Computed values

non-crystalline In-Zn oxide of metal composition In:Zn = 5:1, 10 O atoms (those within 4 Å of the defect) at interstitial H (charge -1; as H on metal; nearest metals In at 1.9 Å, In at 1.9 Å, In at 2.3 Å, In at 3.0 Å and Zn at 3.6 Å)
functional: r2SCAN
remark: not checked against measurements; a learned potential made the glass; usually not the lowest form at this charge; without the cell's charged background, about 0.2 eV higher per unit of positive charge
site-averaged initial-state O 1s CLBE shift relative to the same sites without the defect: -0.07 eV

amorphous In-Ga-Zn oxide (In:Ga:Zn = 1:4:1), 14 O atoms (those within 4 Å of the defect) at an O vacancy (charge 0; the missing O was bonded to 1 In, 1 Ga and 2 Zn; nearest metals Zn at 1.7 Å, In at 1.7 Å, Zn at 1.8 Å, Ga at 2.4 Å and Ga at 3.6 Å)
functional: r2SCAN
remark: not checked against measurements; a learned potential made the glass
site-averaged initial-state O 1s CLBE shift relative to the same sites without the defect: 0.05 eV

amorphous In-Ga-Zn-O (In:Ga:Zn = 4:1:1), 12 non-hydroxyl O atoms (those within 4 Å of the defect) at interstitial H (charge -1; as a hydroxyl; nearest metals Ga at 2.5 Å, Ga at 2.5 Å, In at 2.6 Å, In at 2.7 Å and In at 2.8 Å)
functional: r2SCAN
remark: not checked against measurements; a learned potential made the glass; the structure isn't a minimum in HSE06; metals trap two of the electrons, and in HSE06 such forms are almost never as stable as charge +1; without the cell's charged background, about 0.2 eV higher per unit of positive charge
site-averaged initial-state O 1s CLBE shift relative to the same sites without the defect: 0.05 eV

amorphous In-Ga oxide (In:Ga = 1:1), 10 O atoms (those within 4 Å of the defect) at interstitial H (charge -1; as H on metal; nearest metals Ga at 1.8 Å, In at 2.1 Å, In at 2.3 Å, In at 3.0 Å and Ga at 3.3 Å)
functional: r2SCAN
remark: not checked against measurements; a learned potential made the glass; usually not the lowest form at this charge; without the cell's charged background, about 0.2 eV higher per unit of positive charge
site-averaged initial-state O 1s CLBE shift relative to the same sites without the defect: -0.17 eV

non-crystalline In-Zn oxide of metal composition In:Zn = 1:2, 11 non-hydroxyl O atoms (those within 4 Å of the defect) at interstitial H (charge -1; as a hydroxyl; nearest metals Zn at 2.4 Å, Zn at 2.5 Å, Zn at 2.5 Å, Zn at 2.5 Å and In at 3.1 Å)
functional: r2SCAN
remark: not checked against measurements; a learned potential made the glass; it may ionize in a larger cell; metals trap two of the electrons, and in HSE06 such forms are almost never as stable as charge +1; includes a lasting rearrangement of the glass; without the cell's charged background, about 0.2 eV higher per unit of positive charge
site-averaged initial-state O 1s CLBE shift relative to the same sites without the defect: 0.03 eV

a-Ga₂O₃, 12 O atoms (those within 4 Å of the defect) at an O vacancy (charge +2; the missing O was bonded to 3 Ga; nearest metals Ga at 1.8 Å, Ga at 2.5 Å, Ga at 2.5 Å, Ga at 2.5 Å and Ga at 3.1 Å)
functional: r2SCAN
remark: not checked against measurements; a learned potential made the glass; includes a lasting rearrangement of the glass; without the cell's charged background, about 0.2 eV higher per unit of positive charge
site-averaged initial-state O 1s CLBE shift relative to the same sites without the defect: 0.38 eV

non-crystalline Ga-Zn oxide of metal composition Ga:Zn = 1:5, 78 O atoms, pristine, quenched model 4
functional: r2SCAN
remark: not checked against measurements; a learned potential made the glass
initial-state contribution to the oxygen 1s binding-energy shift, averaged over the 8 sites bonded to 2 gallium and 1 zinc atoms and referenced to the average of all oxygen sites: 0.07 eV
initial-state contribution to the oxygen 1s binding-energy shift, averaged over the 15 sites bonded to 1 gallium and 2 zinc atoms and referenced to the average of all oxygen sites: -0.23 eV
initial-state contribution to the oxygen 1s binding-energy shift, averaged over the 13 sites bonded to 1 gallium and 3 zinc atoms and referenced to the average of all oxygen sites: 0.25 eV
average initial-state chemical shift in O 1s binding energy for the 38 sites that are 4-fold coordinated by zinc, referenced to the mean over all oxygen sites: -0.01 eV

non-crystalline In-Ga oxide of metal composition In:Ga = 1:2, 22 non-hydroxyl O atoms (those within 4 Å of the defect) at an O vacancy holding two H (charge +2; as one H on metal and a hydroxyl; the missing O was bonded to 3 Ga; nearest metals Ga at 1.8 Å, Ga at 2.3 Å, Ga at 2.7 Å, Ga at 3.0 Å and Ga at 3.0 Å)
functional: r2SCAN
remark: not checked against measurements; a learned potential made the glass; without the cell's charged background, about 0.2 eV higher per unit of positive charge
site-averaged initial-state O 1s CLBE shift relative to the same sites without the defect: 0.10 eV

amorphous In-Ga-Zn-O (In:Ga:Zn = 5:1:6), 11 non-hydroxyl O atoms (those within 4 Å of the defect) at interstitial H (charge +1; as a hydroxyl; nearest metals In at 2.6 Å, In at 2.7 Å, In at 2.7 Å, Zn at 2.9 Å and Ga at 2.9 Å)
functional: r2SCAN
remark: not checked against measurements; a learned potential made the glass; includes a lasting rearrangement of the glass; without the cell's charged background, about 0.2 eV higher per unit of positive charge
site-averaged initial-state O 1s CLBE shift relative to the same sites without the defect: 0.09 eV